{"formula": "monoclinic CsRbHgBr4 (cesium rubidium mercury bromide)", "sg": "P21/m", "xc": "HSE06", "calculated smallest direct gap [eV]": 3.39, "calculated band gap in the presence of spin-orbit coupling [eV]": 3.32, "calculated minimum direct band gap with spin-orbit coupling [eV]": 3.32}
{"formula": "triclinic intermetallic Ag3Zn4Al4", "sg": "P-1", "xc": "r2SCAN", "color coordinate L*": 91, "a* coordinate in CIELAB color space": 1, "yellowness (b*)": 5, "CIE 1976 a,b chroma": 5}